Q: What does r²SCAN give for AuScO2 (space group #166) (temperature: 300)?
A: The lattice thermal conductivity in its best direction at 300 K by the Boltzmann equation in r2SCAN is 21.66 W/(m K), the mean lattice thermal conductivity with one isotope of each element at 300 K by the Boltzmann equation in r2SCAN is 17.52 W/(m K), the share of the heat-carrying phonons' scattering that is by four-phonon collisions at 300 K by the Boltzmann equation in r2SCAN is 14.0 %, the free path beyond which half of the heat is carried at 300 K by the Boltzmann equation in r2SCAN is 41.5 nm, the lattice thermal conductivity along a at 300 K by the Boltzmann equation in r2SCAN is 15.44 W/(m K) and the lattice thermal conductivity along b at 300 K by the Boltzmann equation in r2SCAN is 15.44 W/(m K).

Q: What does r²SCAN give for Ba2Sn (space group #225) (temperature: 300)?
A: The lattice thermal conductivity in its best direction at 300 K by the Boltzmann equation in r2SCAN is 2.28 W/(m K), the mean lattice thermal conductivity with one isotope of each element at 300 K by the Boltzmann equation in r2SCAN is 2.30 W/(m K), the share of the heat-carrying phonons' scattering that is by four-phonon collisions at 300 K by the Boltzmann equation in r2SCAN is 10.2 %, the free path beyond which half of the heat is carried at 300 K by the Boltzmann equation in r2SCAN is 26.6 nm, the lattice thermal conductivity along a at 300 K by the Boltzmann equation in r2SCAN is 2.28 W/(m K) and the lattice thermal conductivity along b at 300 K by the Boltzmann equation in r2SCAN is 2.28 W/(m K).